First-principles data

When a surface Zn atom (bonded to 2 F and O, and to F of the adsorbate; 1.1 Å below the adsorbate-free surface's top heavy atom) beside reacted F2 (split into 2 × F (on Zn)) on fluorinated wurtzite ZnO(10-10) with 11.9 F per nm² (coverage 0.75 per nm²) is calculated with PBEsol ΔSCF on r2SCAN+rVV10 geometries (remark: its lab check passed, but had no case like this; the surface is metastable, as it has a lower form; other products may be lower), the ΔBE(Zn 2p3/2) vs. the substrate peak is 0.96 eV.
When a Zn atom (bonded to 2 C, and to O of the surface) of intact adsorbed ZnEt2 on hydroxylated MgO(111), with 13.1 bridging OH per nm² (coverage 1.09 per nm²) is calculated with HSE06 ΔSCF on r2SCAN+rVV10 geometries (remark: not checked against measurements), the core-level Zn 2p3/2 binding-energy shift relative to Zn bonded to 2 C in gaseous ZnEt2 is -3.70 eV.
We ran RPBE ΔSCF on r2SCAN+rVV10 geometries on a Zn atom (in C2H5Zn; bonded to C, and to 3 N of the surface) of the adsorbed product of the step N-H* + ZnEt2 → N-ZnEt* + C2H6 on TiN(111), with a full layer of NH in the places of the next N (coverage 1.08 per nm²) (remark: not checked against measurements; an idealized termination; the product may have lower forms; the hole is probably overscreened in this small cell) and found that its work-function-corrected Zn 2p3/2 core-level shift relative to Zn bonded to 2 C in gaseous ZnEt2 (adsorbate-free surface Φ added) is -4.19 eV.
We ran PBEsol ΔSCF on r2SCAN+rVV10 geometries on a Zn atom (in C2H5Zn; bonded to C, and to 3 F of the surface) of reacted ZnEt2 (split into C2H5Zn (on F) and C2H5 (on Al)) on AlN(0001), with three F for every four top Al atoms (coverage 1.00 per nm²) (remark: not checked against measurements; the slab has an unscreened polarization field; other products may be lower) and found that its core-level Zn 2p3/2 binding-energy shift relative to Zn bonded to 2 C in gaseous ZnEt2 is -0.54 eV.
We ran PBEsol ΔSCF on r2SCAN+rVV10 geometries on a Zn atom (in C2H5Zn; bonded to C, and to 3 O of the surface) of the adsorbed product of the step O-H* + ZnEt2 → O-ZnEt* + C2H6 on hexagonal La₂O₃(0001) hydroxylated to 10.0 OH groups/nm² (coverage 0.83 per nm²) (remark: not checked against measurements; one of several forms of this termination; the surface is metastable, as it has a lower form; the product may have lower forms; a little less sure, as it converged slowly) and found that its core-level Zn 2p3/2 binding-energy shift relative to Zn bonded to 2 C in gaseous ZnEt2 is -3.54 eV.
When a Zn atom (in C2H5Zn; bonded to C, and to 2 S of the surface) of the adsorbed product of the step S-H* + ZnEt2 → S-ZnEt* + C2H6 on Ge(100)-(2×1) slab with one SH at the same end of every dimer in a row and one H at the opposite end (coverage 0.78 per nm²) is calculated with PBEsol ΔSCF on r2SCAN+rVV10 geometries (remark: not checked against measurements; the product may have lower forms), the core-level Zn 2p3/2 binding-energy shift relative to Zn bonded to 2 C in gaseous ZnEt2 is -1.57 eV.